Formula; Space group; System; Theory; Result
TiWNiAl; F-43m; -; RPA@r2SCAN; energy of formation -0.02 eV per atom
SnSb2O6; C2/c; -; HSEsol; calculated band gap 0.35 eV
Sn2C; I-4m2; -; DFT (PBEsol); resistivity times mean free path, ρλ (along c) 17.90 10⁻¹⁶ Ω m²
Ti2GaN; R-3m; at 20 GPa; rev-vdW-DF2; volume 11.8 Å³ per atom
In2GaAlO6; P-6m2; (0001) biaxial strain, ε = +0.8%; PBE0; calculated smallest direct gap 4.469 eV
Hg3MgSeTe3; Pmm2; -; DFT (PBEsol); energy of formation -0.31 eV per atom
Mg2ZrTi3O10; Cm; -; DFT (PBEsol); energy of formation -3.11 eV per atom
ordered NbSe0.75S1.25; Cm; -; BEEF-vdW; volume 21.9 Å³ per atom
LaZn2Al2; P4/mmm; on the lattice of SrZn2Al2; hybrid DFT (HSE06); calculated band gap 0.00 eV
SrSnS3; C2/m; -; hybrid DFT (HSE06); calculated smallest direct gap 1.539 eV
La6Cd3In; Pmm2; -; DFT (r2SCAN); energy of formation -0.33 eV per atom
Ti2GaC; R3m; -; DFT (r2SCAN); "density of states within about 0.2 eV of the Fermi level 0.293 states/eV per atom; mean Fermi velocity 4.811 10⁵ m/s"
Ti3CuAl2; P3m1; -; hybrid DFT (HSE06); density of states within about 0.2 eV of the Fermi level 0.789 states/eV per atom
In3Al2As3Sb2; R3m; -; TASK; hole mass (harmonic mean over directions) 0.163 m_e
InGaSSe; Pm; -; rVV10; volume 26.5 Å³ per atom
Cd4Zn2Se2TeS3; P1; -; DFT (PBEsol); bulk modulus 58 GPa